Task: estimate the r²SCAN+rVV10 result for the niobium rhodium arsenide Nb3Rh2As2 (Pbam, orthorhombic).
Answer: magnetic moment 0.00 μ_B/atom

Q: What does r2SCAN meta-GGA give for Fe3Cu5 (I4/mmm)?
A: The magnetic moment is 0.00 μ_B/atom.

Task: estimate the r²SCAN+rVV10 result for InAs (P42/mnm).
Answer: magnetic moment 0.00 μ_B/atom

Q: What does r²SCAN+rVV10 give for SnOS (C2/c, monoclinic)?
A: The magnetic moment is 0.00 μ_B/atom.

Q: What does r2SCAN meta-GGA give for the chromium boride Cr5B (P-3m1, trigonal)?
A: The magnetic moment is 0.50 μ_B/atom.

Q: What does r²SCAN+rVV10 give for the molybdenum cobalt arsenide Mo2CoAs3 (R-3m, rhombohedral) (remark: the magnetic order is undecided)?
A: The magnetic moment is 0.00 μ_B/atom.

Q: What does r²SCAN+rVV10 give for the zinc vanadium sulfide ZnVS3 (C2221, orthorhombic)?
A: The magnetic moment is 0.00 μ_B/atom.

Task: estimate the r2SCAN meta-GGA result for Ca2WAl (Cmcm) (remark: the magnetic order is undecided).
Answer: magnetic moment 0.02 μ_B/atom

Task: estimate the r2SCAN meta-GGA result for the lanthanum yttrium silicide La3Y2Si5 (P63/mmc, hexagonal).
Answer: magnetic moment 0.00 μ_B/atom

Q: What does r2SCAN meta-GGA give for the iron tin antimonide Fe6SnSb (P-6m2, hexagonal)?
A: The magnetic moment is 2.00 μ_B/atom.

Q: What does r2SCAN meta-GGA give for IrZn4C3 (P-1)?
A: The magnetic moment is 0.00 μ_B/atom.

Task: estimate the r2SCAN meta-GGA result for Bi2O2Se (bismuth oxyselenide) (I4/mmm, tetragonal).
Answer: magnetic moment 0.00 μ_B/atom